Computed values

ωB97M-V//ωB97X-D3(BJ) predicts that the gas-phase dissociative electron attachment e⁻ + VO(OMe)2 → VO(OMe)⁻ + OCH3 (remark: not checked against measurements; unsure, as CCSD(T) disagrees) has a thermochemical threshold at 0 K of 2.87 eV.
r2SCAN-D4//ωB97X-D3(BJ) gives dissociative electron capture by gaseous CFBr to give CF + Br⁻ (remark: not checked against measurements) a thermochemical threshold at 0 K of -0.48 eV.
B2GP-PLYP-D3(BJ)//ωB97X-D3(BJ) gives fragmentation of a free VCl molecule into the V⁻ anion and atomic chlorine upon electron capture (remark: not checked against measurements) a thermochemical threshold at 0 K of 3.85 eV.
ωB97M-V//ωB97X-D3(BJ) gives the gas-phase dissociative ionization e⁻ + Se(tBu)Cl → SeCl + tBu⁺ + 2 e⁻ (remark: not checked against measurements) a thermochemical threshold at 0 K of 9.12 eV.
CCSD(T)//ωB97X-D3(BJ) predicts that the gas-phase dissociative ionization e⁻ + ZnH(SMe) → ZnH + SMe⁺ + 2 e⁻ (remark: not checked against measurements) has a thermochemical threshold at 0 K of 12.68 eV.
PBE0-D3(BJ)//ωB97X-D3(BJ) predicts that the gas-phase dissociative ionization e⁻ + InMe(NMe2) → In(NMe2) + CH3⁺ + 2 e⁻ (remark: not checked against measurements) has a thermochemical threshold at 0 K of 10.80 eV.
B2GP-PLYP-D3(BJ)//ωB97X-D3(BJ) predicts that the electron-induced heterolytic cleavage GeOBr → GeBr⁺ + O⁻ in the gas phase (remark: not checked against measurements) has a thermochemical threshold at 0 K of 9.81 eV.
ωB97M-V//ωB97X-D3(BJ) gives the gas-phase dissociative ionization e⁻ + SiCl2(NMe2) → SiCl(NMe2)⁺ + Cl + 2 e⁻ (remark: not checked against measurements) a thermochemical threshold at 0 K of 11.22 eV.
PBE0-D3(BJ)//ωB97X-D3(BJ) gives the SnI3 + Br⁺ + 2e⁻ channel in the electron ionization of gas-phase SnBrI3 (remark: not checked against measurements) a thermochemical threshold at 0 K of 14.58 eV.
B2GP-PLYP-D3(BJ)//ωB97X-D3(BJ) gives the gas-phase dissociative electron attachment e⁻ + BiMe → Bi + CH3⁻ (remark: not checked against measurements) a thermochemical threshold at 0 K of 1.78 eV.
CCSD(T)//ωB97X-D3(BJ) gives the electron-induced heterolytic cleavage CuF(OH) → Cu(OH)⁺ + F⁻ in the gas phase (remark: not checked against measurements) a thermochemical threshold at 0 K of 9.85 eV.
CCSD(T)//ωB97X-D3(BJ) predicts that the electron-induced heterolytic cleavage YFCl2 → YCl2⁺ + F⁻ in the gas phase (remark: not checked against measurements) has a thermochemical threshold at 0 K of 10.13 eV.